First-principles data

one Pt atom on free-standing graphene with a Stone-Wales defect by HSE06+rVV10 on r2SCAN+rVV10 geometries (remark: the same calculation in r2SCAN+rVV10 missed its lab check) => E_ads at the most favorable site, referenced to the isolated atom, positive for binding 2.32 eV, saddle-point energy for permeation relative to the free atom 2.38 eV, most favorable site energy, adatom on the perfect sheet as reference -0.72 eV, energy difference between the penetration transition state and an adatom on the pristine sheet, positive if the transition state is higher 3.98 eV
amorphous form of InGaZnO₄, O atom (of a hydroxyl; neighbours In at 2.15 Å (which has 6 O), In at 2.25 Å (6 O), In at 2.51 Å (6 O); H at 0.991 Å; 0.99 Å from the defect) at interstitial H (charge +1; as a hydroxyl; nearest metals In at 2.5 Å, In at 2.7 Å, Ga at 2.7 Å, Ga at 2.9 Å and In at 3.1 Å), broadened by 1 eV, energy scale aligned to the experimental peak of ZnO by r2SCAN with a full core hole (remark: not checked against measurements; a learned potential made the glass) => O K-edge absorption intensity at the top of peak 1 of 2 (as a cross section) 1.07 Mb, O K-edge XAS peak cross-section (peak 2 of 2) 1.23 Mb
an O vacancy in a stack of monoclinic HfO2(010) between W(110) electrodes, 1.3 Å from the electrode's outer plane at interface 2, at a site bonded to 1 Hf + 3 W, 9.4×10¹³ per cm² by DFT (PBEsol) (remark: one site in one model; includes a wider rearrangement of the stack; not checked against measurements) => defect formation energy for electrons exchanged with the electrode Fermi level, with respect to O₂ molecules 4.50 eV, ΔE_scav for O from this site to an interstitial position in the bulk-like part of the electrode (< 0 favourable) 4.56 eV, relocation energy of oxygen from this site to the nearest interface (negative if favorable) 0.21 eV
Ag_4 on TiN(111) whose next N layer is fully replaced by O, lowest-energy structure found, unreacted with the surface by DFT (PBEsol) (remark: the same calculation in r2SCAN+rVV10 missed its lab check; a cluster changed between flat and heaped in this method; an idealized termination) => per-atom dissociation energy of the supported cluster into isolated adatoms 0.71 eV, binding energy of one atom to the rest of the adsorbed cluster, relative to an isolated adatom (positive if bound) 0.79 eV, energy per atom relative to the bulk metal 1.28 eV, average binding energy per atom of the supported cluster, free-atom reference (positive = bound) 1.81 eV, binding energy relative to separate adsorbed clusters of 2 and 2 atoms (positive if bound) 2.27 eV
5-layer stack of BN in Ab Bc Ca Ab Ba stacking, stacking listed bottom to top, anions in uppercase by r2SCAN+rVV10 => interplanar spacing across the van der Waals gap between layers 1 and 2 from the bottom 3.277 angstrom, interplanar spacing across the van der Waals gap between layers 2 and 3 from the bottom 3.264 angstrom, interplanar spacing across the van der Waals gap between layers 3 and 4 from the bottom 3.265 angstrom, interplanar spacing across the van der Waals gap between layers 4 and 5 from the bottom 3.289 angstrom
hydroxylated anatase TiO2(001), with 4.7 terminal OH per nm², after adsorbing 4.7 HCl per nm², 1.28 nm² cell by r2SCAN+rVV10 (remark: from a provisional projection) => avg. ICOHP (O–Ti back bonds, intact), before modification, surface O binding 1 added H -6.20 eV, final-state average ICOHP of the unbroken back bonds to Ti of surface O atoms having 1 added H neighbors -3.71 eV
Si(100)-(2×1) with the dangling bond of each dimer atom saturated by H, band of the Si-H stretch of SiH bonded to three Si (3 modes per cell) at the reacting site before the step Si-H* + Si(nPr)Cl3 → Si-Si(nPr)Cl2* + HCl, 1.2 nm² supercell by r2SCAN+rVV10 => mean bond length ⟨r⟩ of the stretching bonds 1.493 angstrom, Cartesian force constant of the bonded pair projected onto the bond axis 16.1 eV/Å²
amorphous multicomponent oxide with In, Ga and Zn cations in a mole ratio of 2:1:2, O atom (bonded to 1 In and 2 Zn at 1.86 to 2.13 Å), pristine structure from quench run 4 by DFT (r2SCAN) (remark: such values missed their lab check; a learned potential made the glass) => ¹⁷O quadrupole coupling constant (C_Q) -3.37 MHz, quadrupolar asymmetry parameter η_Q 0.82
reaction NH₂* → NH* + H* on Ru(0001) precovered with 5.9 NH per nm², 1.02 nm² surface supercell by harmonic transition-state theory on RPBE//rev-vdW-DF2 (remark: the layer rearranges into a lower form than its reference; counts from the reactant's rearranged layer) => 200 °C forward rate constant, log10(k/s⁻¹) 3.8, 300 °C forward rate constant, log10(k/s⁻¹) 5.4, 400 °C forward rate constant, log10(k/s⁻¹) 6.6
cubic InP in F4̄3m, diffusion of interstitial tin, path: the lowest for long-range travel, charge +2 by DFT (PBEsol) (remark: a rival form or path lies close; the same calculation in r2SCAN missed its lab check) => minimum eigenvalue of ΔP_ij = P_ij(saddle) − ⟨P_ij(ground state)⟩, averaged over orientations, P being the elastic dipole tensor (positive for expansion) -6.2 eV, intermediate principal value of the saddle-point elastic dipole tensor relative to the orientation-averaged ground state (positive = expansive) -4.6 eV, largest principal value of the saddle-point elastic dipole tensor relative to the orientationally averaged ground-state dipole tensor (positive for lattice expansion) 7.5 eV
a Ge dangling bond (backed by two Ge and one O) near the interface of Al2O3 on Ge(001), 0.9 Å into the Ge from interface 1, the upper (001) face of Ge against Al2O3, total charge +1, reaction: Ge-H + H in a bond of the channel → bare Ge + H2 by HISS (remark: one path at one site in one model; the bonds that change differ from those named; not checked against measurements) => energy barrier from the initial state to the transition state 1.07 eV
I-covered Mo(110) (0.9 I atoms per nm² on the terrace), etch step *Mo + *I → MoI(g) (the Mo is an adatom, and takes I from the terrace), surface unit cell of 1.12 nm² by RPBE//r2SCAN+rVV10 (remark: not checked against measurements; the open-shell product is less sure) => E_rxn to the isolated products 5.04 eV, E_des of the gaseous product 4.87 eV
wurtzite AlN doped with 25% Gd on the cation sites, single-domain, fully relaxed Al₃₆Gd₁₂N₄₈ supercell, one special quasi-random structure by DFT (r2SCAN) (remark: not checked against measurements) => e33 1.64 C/m², e31 -0.69 C/m², e15 -0.42 C/m², e31,f piezoelectric coefficient of a substrate-clamped film -1.38 C/m²
C₂H₂(ads) → 2 CH(ads) on IrAl(110) with Al/Ir termination by r2SCAN+rVV10//rev-vdW-DF2 (remark: not checked against measurements) => Δ_rE for separately adsorbed species 1.20 eV
perovskite cell of 8 CaTiO₃ units with co-substitution of 2 Ca by La and 2 Ti by Al, P1, one SQS, σ_ij = 0 by r2SCAN+rVV10 (remark: not checked against measurements) => calculated band gap E_g 2.62 eV
(307)[010] symmetric tilt boundary of C11b-WSi₂ by RPBE (remark: not checked against measurements) => grain boundary energy per unit area 1.569 J m⁻²